Simulation summary

With HSE, we obtain for Zn_C in Si2CN4 (silicon carbodiimide nitride) (space group Aea2) (remark: the carriers may be the host's own; a charge may not be stable; the host's gap may be too narrow) a (2+/+) CTL above the VBM of 0.46 eV and a (2+/+) CTL below the CBM of 5.33 eV.
With r2SCAN+rVV10 with HSE06 band edges, we obtain for Bi-site vanadium in rhombohedral bismuth triselenide (remark: this method missed its lab check on levels) a zero-phonon transition energy for hole capture by the q = -1 defect of 0.62 eV, a Franck–Condon relaxation energy on hole trapping by the -1 charge state of 0.22 eV, a ⟨ħω⟩ (h⁺ capture, initial q = -1) of 17 meV, a lower bound on the electron–phonon coupling strength (Huang–Rhys S) for hole capture at defect charge -1 of 12.9, a classical barrier ΔE_b for non-radiative hole capture in the -1 charge state of 0.18 eV and a spectral width of the emission at room temperature (h⁺ capture, initial q = -1) of 0.26 eV.
With HSE06-D3(BJ)//r2SCAN+rVV10, we obtain for the reaction O-H* + O-GeMe3* → (O)2GeMe2* + CH4 (later ligand exchange; following O-H* + GeMe4 → O-GeMe3* + CH4; the grafted Ge is bonded to one O of the surface) on OH-covered a-SiO2 with 4.1 OH sites per nm² (lateral cell size 1.45 nm²) (remark: r2SCAN+rVV10 missed its lab check on barriers; one patch of a glass that a learned potential made) an energy barrier of 2.27 eV and a reverse activation barrier E_a,r with respect to the adsorbed products of 2.52 eV.
Calculations on an O atom (bonded to 2 Ga and 1 Zn; 3.41 Å from the defect) at an O vacancy (charge +2; the missing O was bonded to 1 Ga and 2 Zn; nearest metals Zn at 2.1 Å, Ga at 2.1 Å, Zn at 2.9 Å, In at 2.9 Å and Ga at 3.1 Å) in amorphous phase of InGaZnO4 (3 K/ps quench) with r²SCAN (remark: such values missed their lab check; a learned potential made the glass; includes a lasting rearrangement of the glass) yield a ¹⁷O quadrupolar coupling constant C_Q of 4.54 MHz and an asymmetry parameter η of the electric field gradient tensor of 0.52.